Simulation summary

## InGa<sub>3</sub>PSb<sub>3</sub> (space group P3m1, no. 156), ε_[0001] = +2%, uniaxial
PET-OMat-S (machine-learned potential) results
E<sub>strain</sub>: 2.897 meV per atom
uniaxial stress σ (positive in tension): 1.609 GPa